Simulation summary

We ran PET-MAD-S 1.6 (machine-learned potential) on intermetallic La2Pt2Cd in No. 12 and found that its maximum zone-centre phonon frequency ω_max of the modelled cell is 146.9 1/cm.
When Li3SO4F in No. 215 is calculated with BLYP, the maximum zone-centre phonon frequency ω_max of the modelled cell is 1009 1/cm.
We ran HSE06 on the manganese telluride MnTe in No. 36 (ε_[100] = +2.4%, uniaxial) and found that its maximum zone-centre phonon frequency ω_max of the modelled cell is 188.1 1/cm, its largest single-site spin moment (m_max) is 4.622 Bohr magnetons, its strain energy E_s is 2.060 meV/atom and its axial stress under uniaxial loading (tensile positive) is 0.851 GPa. In experiments on unstrained MnTe (NiAs type, P63/mmc), the ordered moment is 5 μB (for Mn).
We ran rVV10 on Zn2TeCl2 in C2/m (remark: doubtful: the cells may differ in a second way, such as a distortion that only some of them made, so their differences needn't come from the stated change) and found that its maximum zone-centre phonon frequency ω_max of the modelled cell is 268.7 1/cm.
When Ag2Al2S3O in No. 7 is calculated with HSE06, the maximum zone-centre phonon frequency ω_max of the modelled cell is 885.5 1/cm and the enthalpy of mixing ΔH_mix from the Pna21 end members AgAlO2 and AgAlS2 is 11.65 meV/atom.
When the sodium aluminum phosphide Na3AlP2 in No. 72 is calculated with r2SCAN, the maximum zone-centre phonon frequency ω_max of the modelled cell is 409.2 1/cm.
When Ca4AsSe2Cl in No. 139 is calculated with r2SCAN+D3(BJ), the maximum zone-centre phonon frequency ω_max of the modelled cell is 226.6 1/cm.
We ran r2SCAN on GeO2 in No. 205 and found that its maximum zone-centre phonon frequency ω_max of the modelled cell is 715.6 1/cm.
We ran MACE-MPA-0 (machine-learned potential) on Ti2SeO in No. 189 and found that its maximum zone-centre phonon frequency ω_max of the modelled cell is 360.5 1/cm.
When wurtzite MgO is calculated with r2SCAN, the maximum zone-centre phonon frequency ω_max of the modelled cell is 570.1 1/cm.
When 1T-PtS2 in P-3m1 is calculated with LDA (remark: doubtful: it relaxed to a cell whose proportions differ from the given one's by over 8%), the maximum zone-centre phonon frequency ω_max of the modelled cell is 369.2 1/cm.
We ran rVV10 on the niobium oxide Nb2O5 in No. 11 and found that its maximum zone-centre phonon frequency ω_max of the modelled cell is 943.6 1/cm.
We ran r2SCAN on ordered GaTe0.5S2.5 in No. 1 and found that its maximum zone-centre phonon frequency ω_max of the modelled cell is 399.2 1/cm.
We ran PBEsol on ordered Rb0.2Cs0.4K0.4F in No. 12 and found that its maximum zone-centre phonon frequency ω_max of the modelled cell is 243.8 1/cm and its enthalpy of mixing ΔH_mix from the C2/m end members RbK4F5 and RbCs4F5 is 14.31 meV/atom.
When Rb3Cr3Te5S in No. 8 is calculated with r2SCAN, the maximum zone-centre phonon frequency ω_max of the modelled cell is 254.0 1/cm, the largest single-site spin moment (m_max) is 3.222 Bohr magnetons and the enthalpy of mixing ΔH_mix from the R3m end members RbCrS2 and RbCrTe2 is 32.02 meV/atom.
When ordered SnSe0.5S0.5 in No. 8 is calculated with PBEsol, the maximum zone-centre phonon frequency ω_max of the modelled cell is 274.0 1/cm and the enthalpy of mixing ΔH_mix from the I4/m end members SnS and SnSe is 5.261 meV/atom.
We ran PET-OMat-S (machine-learned potential) on the calcium indium antimonide CaIn2Sb in No. 12 and found that its maximum zone-centre phonon frequency ω_max of the modelled cell is 167.4 1/cm.
We ran rVV10 on the tin sulfide Sn2S3 in No. 12 and found that its maximum zone-centre phonon frequency ω_max of the modelled cell is 302.9 1/cm.
We ran SevenNet-l3i5 (machine-learned potential) on the chromium ruthenium silicide CrRu2Si in No. 166 and found that its maximum zone-centre phonon frequency ω_max of the modelled cell is 229.1 1/cm.
We ran PBEsol on Cs3Au2Cl2Br3 in No. 139 and found that its maximum zone-centre phonon frequency ω_max of the modelled cell is 177.7 1/cm.
When Ca4MgTe3S2 in Imm2 is calculated with HSE06, the maximum zone-centre phonon frequency ω_max of the modelled cell is 291.6 1/cm.
We ran PBEsol on ordered SnS0.75Se0.25 in No. 47 and found that its maximum zone-centre phonon frequency ω_max of the modelled cell is 208.0 1/cm.
We ran SevenNet-0+D3(BJ) (machine-learned potential) on CuAgS2C2O6F6 in No. 146 and found that its maximum zone-centre phonon frequency ω_max of the modelled cell is 1115 1/cm.
We ran PBEsol on BaCa8As5P in P1 and found that its maximum zone-centre phonon frequency ω_max of the modelled cell is 269.6 1/cm, its enthalpy of mixing ΔH_mix from the R-3 end members BaCa8As6 and BaCa8P6 is 0.989 meV/atom and its hole effective mass m_h* harmonically averaged over directions is 0.487 m₀.